Within transition-state theory on r2SCAN+rVV10, the reaction Ge2H6(g) → GeH3* + GeH3* (dissociative adsorption) at the two atoms of one dimer (bare Ge and bare Ge) on otherwise H-covered Si0.5Ge0.5(001)-2×1, strained to the lattice of Si (−2.0%) (2.36 nm² cell) (remark: this method missed its lab check on barriers; one random arrangement of the alloy) is found to have a lg(r/s⁻¹) per free surface site, gas → TS, 1 Torr, 400 °C of -2.2, a lg(r/s⁻¹) per free surface site, gas → TS, 1 Torr, 600 °C of -1.3, a lg(r/s⁻¹) per free surface site, gas → TS, 1 Torr, 800 °C of -0.7, a lg(r/s⁻¹) per free surface site, gas → TS, 1 Torr, 1000 °C of -0.3, a log10(k/s⁻¹) from the adsorbed state at 400 °C of 5.4 and a log10(k/s⁻¹) from the adsorbed state at 600 °C of 7.0.